[MS-PBEl] HfTiN2 [P63/mmc], neutral Hf vacancy, 32-atom cell, from the pure elements (remark: doubtful: it includes the strain energy of another functional's geometry): energy of formation = 3.82 eV